DFT results

Calculations on RbAgB2F8 [Amm2] with PBEsol (remark: doubtful: the cell and its end members may not have kept one structure) yield an energy of mixing from RbBF4 and AgBF4 in the Cmcm structure of 22.55 meV/atom.